| Compound | System | Method | Result |
|---|---|---|---|
| the first intermediate in the aqueous cleavage of the Si-O bond of Si(OSiH3)F2-OSiH3 (a cluster model of SiO2) by H3PO4 | 3 further explicit waters, etchant at 1 mol/L, associative path; at this point: adduct | ωB97M-V/SMD//B3LYP-D4 | Wiberg bond index of the Si–O bond to the leaving group 0.66; net atomic charge of the silicon centre from intrinsic atomic orbitals 1.96 e; q$_{IAO}$(leaving O) -0.99 e |
| first transition state in the aqueous cleavage of the Si-O bond of Si(OH)2F-OSiH3 (a cluster model of SiO2) by acetic acid | 3 further explicit waters, etchant at 1 mol/L, associative path; at this point: Si-O forms and 2 H transfers | ωB97M-V/SMD//B3LYP-D4 | Wiberg bond index of the Si–O bond to the leaving group 0.71; net atomic charge of the silicon centre from intrinsic atomic orbitals 1.94 e; q$_{IAO}$(leaving O) -1.02 e; Wiberg index of the developing Si···O bond 0.38 |